vdW-DF run on Pd2PSb2Cl (space group P21) finished: cell volume per atom = 22.8 Å³ per atom
LDA run on AgGaSSe (space group P-6m2) finished: N(E) within ~0.2 eV of E_F = 0.451 states/eV per atom